{"formula": "B4N3P(11-20) surface", "sg": "P3m1", "case": "thickness t = 6.7 Å", "xc": "PBEsol", "mean distance to the nearest neighbour [Å]": 1.558, "distance between the film's outermost nuclei [Å]": 6.687, "shortest distance between two atoms [Å]": 1.414}
{"formula": "B1 AlN(110) surface", "case": "thickness t = 15.7 Å", "xc": "r2SCAN", "mean distance to the nearest neighbour [Å]": 1.972, "distance between the film's outermost nuclei [Å]": 14.18, "shortest distance between two atoms [Å]": 1.914}
{"formula": "Nb2AlC MAX phase(11-20) surface", "case": "thickness t = 7.7 Å", "xc": "PBEsol", "mean distance to the nearest neighbour [Å]": 2.277, "distance between the film's outermost nuclei [Å]": 6.152, "shortest distance between two atoms [Å]": 2.061}
{"formula": "monoclinic Li2ZrO3(010) surface", "case": "thickness t = 9.1 Å", "xc": "PBE", "mean distance to the nearest neighbour [Å]": 1.939, "distance between the film's outermost nuclei [Å]": 7.980, "shortest distance between two atoms [Å]": 1.910}
{"formula": "BaHfSbBi", "sg": "R3m", "case": "(11-20) surface, 8.8 Å film", "xc": "PBE", "mean distance to the nearest neighbour [Å]": 3.002, "distance between the film's outermost nuclei [Å]": 7.181, "shortest distance between two atoms [Å]": 2.799}
{"formula": "ScAlN2", "sg": "P4/mmm", "case": "(110) surface, 8.6 Å film", "xc": "PBEsol", "mean distance to the nearest neighbour [Å]": 2.063, "distance between the film's outermost nuclei [Å]": 6.544, "shortest distance between two atoms [Å]": 1.967}
{"formula": "L21 Co2FeSi(110) surface", "case": "thickness t = 6.0 Å", "xc": "PBE", "mean distance to the nearest neighbour [Å]": 2.386, "distance between the film's outermost nuclei [Å]": 4.078, "shortest distance between two atoms [Å]": 2.338}
{"formula": "YLuV2O8(100) surface", "sg": "I-4m2", "case": "thickness t = 3.6 Å", "xc": "PBE", "mean distance to the nearest neighbour [Å]": 1.812, "distance between the film's outermost nuclei [Å]": 2.541, "shortest distance between two atoms [Å]": 1.704}
{"formula": "PtCu3(111) surface", "sg": "Pm-3m", "case": "thickness t = 4.3 Å", "xc": "PBE", "mean distance to the nearest neighbour [Å]": 2.570, "distance between the film's outermost nuclei [Å]": 2.185, "shortest distance between two atoms [Å]": 2.562}
{"formula": "In2CTe", "sg": "R3m", "case": "(11-20) surface, 4.0 Å film", "xc": "PBE", "mean distance to the nearest neighbour [Å]": 2.317, "distance between the film's outermost nuclei [Å]": 2.679, "shortest distance between two atoms [Å]": 2.132}
{"formula": "Rb3Bi", "case": "(0001) film, about 12 Å thick, with Cs for the outermost Rb", "xc": "PBE", "mean distance to the nearest neighbour [Å]": 3.874, "height between the outermost atoms [Å]": 9.996, "distance from a replaced site to the nearest atom of the rest of the film [Å]": 4.087}
{"formula": "MoSi2C3(010) surface", "sg": "Imm2", "case": "thickness t = 19.3 Å", "xc": "PBE", "mean distance to the nearest neighbour [Å]": 1.881, "distance between the film's outermost nuclei [Å]": 17.78, "shortest distance between two atoms [Å]": 1.772}
{"formula": "ferroelectric orthorhombic ZrO2(100) surface", "case": "thickness t = 5.3 Å", "xc": "PBE", "mean distance to the nearest neighbour [Å]": 2.017, "distance between the film's outermost nuclei [Å]": 4.545, "shortest distance between two atoms [Å]": 2.012}
{"formula": "VNi2", "case": "(001)-oriented slab, about 8 Å thick, with platinum in place of the outermost nickel", "xc": "PBEsol", "mean distance to the nearest neighbour [Å]": 2.445, "height between the outermost atoms [Å]": 6.451, "distance from a replaced site to the nearest atom of the rest of the film [Å]": 2.567}
{"formula": "Be2YNbSi2(11-20) surface", "sg": "P-3m1", "case": "thickness t = 5.6 Å", "xc": "PBE", "mean distance to the nearest neighbour [Å]": 2.405, "distance between the film's outermost nuclei [Å]": 4.065, "shortest distance between two atoms [Å]": 2.242}
{"formula": "ReSTe", "sg": "P63mc", "case": "sheet, 4 layers", "xc": "PBE+D3(BJ)", "mean distance to the nearest neighbour [Å]": 2.502, "height between the outermost atoms [Å]": 23.31, "mean spacing of the layers [Å]": 6.591}
{"formula": "Cu4Al", "sg": "R-3m", "case": "(10-11) surface, 9.2 Å film", "xc": "PBE", "mean distance to the nearest neighbour [Å]": 2.498, "distance between the film's outermost nuclei [Å]": 7.995, "shortest distance between two atoms [Å]": 2.484}
{"formula": "Hf3TiS8", "sg": "P2/m", "case": "sheet, 1 layer", "xc": "PBE+D3(BJ)", "mean distance to the nearest neighbour [Å]": 2.496, "height between the outermost atoms [Å]": 2.975, "lattice constant a [Å]": 3.570, "lattice constant b [Å]": 12.33}
{"formula": "NiCoPd(11-20) surface", "sg": "P3m1", "case": "thickness t = 6.6 Å", "xc": "PBE", "mean distance to the nearest neighbour [Å]": 2.430, "distance between the film's outermost nuclei [Å]": 5.535, "shortest distance between two atoms [Å]": 2.347}
{"formula": "HfSnO4", "sg": "Cmmm", "case": "(100) surface, 6.8 Å film", "xc": "PBEsol", "mean distance to the nearest neighbour [Å]": 2.001, "distance between the film's outermost nuclei [Å]": 6.337, "shortest distance between two atoms [Å]": 1.959}
{"formula": "MnFe2Ni3(001) surface", "sg": "P2/m", "case": "thickness t = 12.2 Å", "xc": "PBEsol", "mean distance to the nearest neighbour [Å]": 2.434, "distance between the film's outermost nuclei [Å]": 10.25, "shortest distance between two atoms [Å]": 2.419}
{"formula": "CrMnTe2(10-10) surface", "sg": "P-3m1", "case": "thickness t = 3.5 Å", "xc": "PBEsol", "mean distance to the nearest neighbour [Å]": 2.745, "distance between the film's outermost nuclei [Å]": 2.251, "shortest distance between two atoms [Å]": 2.742}
{"formula": "hafnon (HfSiO4)", "case": "(110)-oriented surface, thickness t = 9.4 Å", "xc": "PBE", "mean distance to the nearest neighbour [Å]": 1.736, "distance between the film's outermost nuclei [Å]": 8.963, "shortest distance between two atoms [Å]": 1.639}
{"formula": "Pb3Cd2SeTe4(11-20) surface", "sg": "R-3m", "case": "thickness t = 4.4 Å", "xc": "PBEsol", "mean distance to the nearest neighbour [Å]": 2.824, "distance between the film's outermost nuclei [Å]": 2.587, "shortest distance between two atoms [Å]": 2.794}